Calculated properties

## Nb4 Sn2 V1 [R3̄m], (0001) face, 13.1 Å thick film
GGA-PBEsol results
magnetic moment per atom: 0.00 μB per atom

## Ga1 Mn1 Sn1 [I4/mmm]
PBEsol+SOC results
magnetic moment per atom: 0.73 μB per atom